Simulation summary

Sr2La2CoTe2O12 (R-3)
functional: PBEsol+DMFT
largest screened d-shell local moment in the paramagnetic phase: 2.855 μB
max. d-shell μ_inst: 2.884 μB

SnGe2 (Cmcm)
functional: HSE06
DOS within ~0.4 eV of EF: 0.127 states/eV per atom

YGaAl2 (P4/mmm), neutral native yttrium interstitial, cell size N_atoms = 32
functional: r²SCAN+SOC
DOS within ~0.4 eV of EF: 0.394 states/eV per atom

MgLa2Y (P4mm), neutral yttrium-on-lanthanum antisite defect (next to 8 La and 4 Y), cell size N_atoms = 32
functional: r²SCAN-L
DOS within ~0.4 eV of EF: 1.354 states/eV per atom

ordered Sn0.375Ge0.4375Si0.1875 (Pm)
functional: HSE06
calculated energy gap between occupied and unoccupied states: 0.000 eV

NaGeP (P6_3mc)
functional: PET-OMAD-S (machine-learned potential)
single-crystal elastic constant C44: 18.59 GPa
VRH Poisson's ratio: 0.237
isotropic aggregate VP: 4.835 km/s
shear sound speed (polycrystalline): 2.838 km/s
Debye temperature from elastic constants: 337.6 K

SrGeN2 (I-42d)
functional: r2SCAN
volume: 14.4 A^3/atom

Zr6GaAl (P-6m2), neutral Ga-on-Zr antisite (site 1 of 2), 48-atom cell
functional: LDA
DOS within ~0.4 eV of EF: 0.913 states/eV per atom

TaW6Mo (P4/mmm), tantalum-site zirconium, 1/4 substitution
functional: SevenNet-l3i5 (machine-learned potential)
energy of substitution: 0.45 eV

HfCu4Zn4 (I4/mmm)
functional: PBEsol
DOS within ~0.4 eV of EF: 0.342 states/eV per atom

Mg2La2BiSbO (Cmcm)
functional: MACE-MPA-0 (machine-learned potential)
E_f: -1.34 eV per atom

SrLa7 (Immm)
functional: r²SCAN+SOC
DOS within ~0.2 eV of EF: 1.547 states/eV per atom